Computed values

Crystal; Space group; Case; Method; ΔEf [eV]
InGaAl2N4; P-42m; neutral F interstitial, 32-atom cell, from the pure elements; GGA-PBE; 0.68